Computed values

Si substituting for Mo at the asymmetric 60° grain boundary (-9 3 4)/(-5 -1 20) in C11b MoSi2, lowest arrangement found, 6.63 antisite atoms per nm²
functional: PBEsol + Landauer transport
remark: the same calculation in r2SCAN missed its lab check on pure metals' clean boundaries; a lower structure may exist; sensitive to the cell, as the crystal has few channels
area-specific resistance: 24.6 fΩ m²
mean electron reflection probability for incidence from the (-9 3 4) grain: 75.5 %
mean electron reflection probability for incidence from the (-5 -1 20) grain: 79.9 %
specific Landauer conductance (per unit area): 0.03155 ×10¹⁵ S/m²

the hcp Ru(0001) / 45.6 O atoms per nm² / hcp Ru(0001) junction, listed from the bottom up, close-packed rows parallel
functional: PBEsol + Landauer transport
remark: the same calculation in r2SCAN missed its lab check on sharp joins of pure metals; an idealized interface; its magnetic state is unsure; a lower structure may exist
area-specific resistance: 3.02 fΩ m²
mean electron reflectivity: 83.6 %
specific Landauer conductance (per unit area): 0.2766 ×10¹⁵ S/m²